DFT results

| Formula | Symmetry | System | Functional | Remark | Formation enthalpy [eV per atom] |
|---|---|---|---|---|---|
| monoclinic LiVS₂ | C2/m, monoclinic | - | PET-OMat-S (machine-learned potential) | - | -1.10 |
| trigonal In₄Al₂N₃As₃ | P3m1, trigonal | - | PET-MAD-S 1.6 (machine-learned potential) | - | -0.20 |
| TiNi5 | C2/m | - | DFT-r2SCAN | - | -0.25 |
| orthorhombic BaNiSn₂ | Cmcm, orthorhombic | - | DFT-PBEsol | - | -0.54 |
| monoclinic Cu₂In₃Sn₂ | C2/m, monoclinic | - | DFT-PBEsol | - | 0.05 |
| orthorhombic GaInO₃ | Cmcm, orthorhombic | - | DFT-PBEsol | - | -1.69 |
| Rb2TcF6 | P-3m1 | - | DFT (LDA) | doubtful: it includes the strain energy of another functional's geometry | -2.77 |
| rhombohedral ZrWTi₃C₅ | R3m, rhombohedral | - | mBEEF | doubtful: it includes the strain energy of another functional's geometry | -0.72 |
| tetragonal Ti₅Fe₄Au | P4/mmm, tetragonal | - | DFT-r2SCAN | - | -0.25 |
| Sr2MgPd4Sb3 | P-4m2 | - | PET-OMat-S (machine-learned potential) | - | -0.79 |
| cubic Y₃SnN | Pm3̄m, cubic | - | DFT-HSE06 | doubtful | -1.19 |
| hexagonal RbKHgSb | P6₃mc, hexagonal | - | MS-B86bl | - | -0.28 |
| tetragonal Mn₃Co₄Ga | P4/mmm, tetragonal | - | DFT-r2SCAN | - | -0.18 |
| tetragonal UPd₂Ge₂ | I4/mmm, tetragonal | - | BEEF-vdW | not the ground state | -0.47 |
| trigonal AgAl₅ | P3̄m1, trigonal | - | PET-OMat-S (machine-learned potential) | - | -0.02 |
| CrSn2 | Fddd | - | DFT (LDA) | doubtful: it includes the strain energy of another functional's geometry | 0.09 |
| Ti2V2C3N | R-3m | - | PET-MAD-S 1.6 (machine-learned potential) | - | -1.08 |
| cubic Sc₃GaO | Pm3̄m, cubic | - | MACE-MPA-0 (machine-learned potential) | - | -1.58 |
| orthorhombic Hf₂Co₂Zn | Immm, orthorhombic | - | vdW-DF-C09 | doubtful: it includes the strain energy of another functional's geometry | -0.42 |
| monoclinic Zr₄NiIrGe₂Si₂ | Cm, monoclinic | - | DFT-HSE06 | - | -1.03 |
| monoclinic Nb₂V₂Pt | Pm, monoclinic | 52% unlike-species pairs, Pm ordering | PET-MAD-S 1.6 (machine-learned potential) | - | -0.21 |
| tetragonal MgCdSi₂As₄ | I4̄, tetragonal | - | DFT-PBEsol | - | -0.19 |
| triclinic Al₂Si₄Se₁₁ | P1̄, triclinic | - | SevenNet-l3i5+D3(BJ) (machine-learned potential) | - | -0.39 |
| triclinic C₈H₅ClP₄ | P1̄, triclinic | - | SOGGA | doubtful: it includes the strain energy of another functional's geometry | 0.26 |
| Sc3SnP2 | P63/mmc | - | DFT (LDA) | - | -1.35 |
| Zr3TiSe | Pm-3m | - | DFT-HSE06 | doubtful: it includes the strain energy of another functional's geometry | -0.05 |
| rhombohedral As₂STe₂ | R3̄m, rhombohedral | - | optB88-vdW | doubtful: it includes the strain energy of another functional's geometry | -0.07 |
| tetragonal HgPt₅Pd₂ | I4/mmm, tetragonal | - | DFT-PBEsol | - | 0.00 |
| TiRu2Ni | P4/mmm | - | RPA@r2SCAN | - | -0.27 |
| monoclinic Ge₃Sn₂Se₂Te₃ | C2/m, monoclinic | - | DFT-r2SCAN | - | -0.12 |
| rhombohedral NiCuH₆ | R3̄, rhombohedral | - | DFT-PBEsol | - | 0.24 |
| tetragonal Ce₂S₂Te | I4/mmm, tetragonal | - | PET-OMat-S (machine-learned potential) | - | -1.64 |